Calculated properties

Formula & Symmetry & Method & Mean atomic volume [Å³/atom] \\
\hline
Hg3Te2At2 & No. 24 & r2SCAN+rVV10 & 36.7 \\